GGA-PBEsol gives anti-K2NiF4-type Ba4Bi2O a theoretical electronic band gap of 0.47 eV. evGW0@PBEsol gives AgCd2GaTe4 (I-42m) a theoretical electronic band gap of 1.19 eV. PET-OMat-S (machine-learned potential) gives In2SiBi2 (C2/m, monoclinic) a GH of 3.59 GPa, a Young's modulus (Voigt–Reuss–Hill average) of 10.45 GPa, an isotropic Poisson ratio (VRH) of 0.454, a longitudinal sound velocity vl (polycrystalline) of 2.367 km/s, a transverse acoustic velocity vT in polycrystalline form of 0.687 km/s and an elastic Debye temperature θD of 75.49 K. HSE predicts that Hg2GeSiAs4 (I-42m, tetragonal) has a cell volume per atom of 24.8 Å^3/atom. r²SCAN+D3(BJ) gives CaSe3 (Aea2, orthorhombic) (fixed CaS3 cell) a theoretical electronic band gap of 0.25 eV. PET-OMAD-S (machine-learned potential) gives Mg2Cd2SeS3 (Imm2) a compression modulus of 74 GPa. GGA-PBEsol gives ScPdSn (F-43m, cubic) a compression modulus of 105 GPa. HSE predicts that Rb3K3Hg3Te2Se (Imm2, orthorhombic) (at 3 GPa) has a theoretical electronic band gap of 2.58 eV.